Q: What does r2SCAN+rVV10 give for ordered Hg0.25Zn0.75O (I-4m2)?
A: The magnetic moment per atom is 0.0 μB/atom.

Q: What does r2SCAN give for intermetallic Hf2V3Os (R-3m)?
A: The magnetic moment per atom is 0.0 μB/atom.

Q: What does PBEsol give for TiTaB4 (titanium tantalum boride) (P6/mmm)?
A: The intrinsic resistivity at 300 K is 5 μΩ-cm.

Q: What does r2SCAN give for Tl2Ge2Se3 (R-3m)?
A: The magnetic moment per atom is 0.0 μB/atom.

Q: What does r2SCAN give for SrPtRh2O6 (C2/m)?
A: The formation enthalpy is -1.3 eV atom⁻¹.

Q: What does PBEsol give for Cr3BN (Cmcm)?
A: The ρ_calc is 6.82 g/cm^3 and the DOS at EF is 0.87 per eV per atom.

Task: estimate the r2SCAN result for Cu3Ge (copper germanide) (Cmmm).
Answer: ρ_calc 8.35 g/cm^3, energy above the lowest-energy combination of other phases 109 meV per atom, cohesive energy Ec 3.78 eV atom⁻¹ and DOS at EF 0.29 per eV per atom

Task: estimate the r2SCAN+rVV10 result for RbB2F7 (P21).
Answer: lowest zone-centre optical mode frequency 37 cm-1 and frequency of the highest optical mode at the Γ point (LO–TO splitting included) 1328 cm-1